* CoSi2 (cobalt disilicide) in Fm-3m, Pt on Co's site near Co on Si's site: r2SCAN + defect scattering theory (remark: not checked against measurements) residual resistivity in the dilute limit 22.2 μΩ cm per at.%